Simulation summary

Task: estimate the HSE06 hybrid DFT result for a (010)-oriented film of Pd5Ag (~12 Å thick, outermost Pd replaced by Au).
Answer: vacuum work function 5.13 eV

Task: estimate the DFT-LDA result for A15 Nb3Al (Pm-3n).
Answer: electronic DOS in a window of about ±0.4 eV centered on the Fermi energy 1.276 states/eV per atom

Q: What does HSE06 hybrid DFT give for a neutral missing Ga atom (VGa) (4-fold site) in SrRu2IrGa4 (R-3m) (supercell of 32 atoms)?
A: The electronic DOS in a window of about ±0.4 eV centered on the Fermi energy is 0.416 states/eV per atom.

Task: estimate the r2SCAN+SOC result for Zn-site Al (AlZn) in Sr4Zn (Pm-3m) (1 out of 8).
Answer: electronic DOS in a window of about ±0.4 eV centered on the Fermi energy 1.254 states/eV per atom

Q: What does DFT-LDA give for the (110) WPt2Cu surface (P4/mmm) (thickness t = 3.9 Å)?
A: The electronic DOS in a window of about ±0.2 eV centered on the Fermi energy is 0.865 states/eV per atom.

Q: What does HSE06 hybrid DFT give for Sc3RhCo2 (P4/mmm) (remark: doubtful)?
A: The electronic DOS in a window of about ±0.2 eV centered on the Fermi energy is 0.290 states/eV per atom.

Task: estimate the r2SCAN meta-GGA result for a neutral Ag-on-Ca antisite defect (AgCa) in CaAgAl6 (P4/mmm) (supercell of 32 atoms).
Answer: average outward movement of the atoms coordinating the defect site -0.039 Å and maximum host-atom displacement 0.211 Å

Task: estimate the PET-OMAD-S (machine-learned potential) result for W-site Ag (AgW) in beta-WB (Cmcm) (1 out of 14).
Answer: substitution energy E_sub 2.87 eV

Q: What does DFT (PBEsol) give for LaY2Sc3O9 (Cm)?
A: The E_form is -3.54 eV/atom.

Task: estimate the WC result for CrNbCN (R3m).
Answer: electronic DOS in a window of about ±0.4 eV centered on the Fermi energy 0.380 states/eV per atom, spin polarisation in the vicinity of the Fermi level 4.52 % and largest on-site spin moment 2.190 Bohr magnetons

Q: What does optPBE-vdW give for the (110) PbNbF6 surface (Fm-3m) (thickness t = 9.4 Å) (remark: doubtful: a missing or small moment may come from starting with too little spin, or none)?
A: The electronic DOS in a window of about ±0.2 eV centered on the Fermi energy is 1.336 states/eV per atom.

Task: estimate the BEEF-vdW result for Ca2Pd2In (C2/c).
Answer: cell volume per atom 24.1 Å³ per atom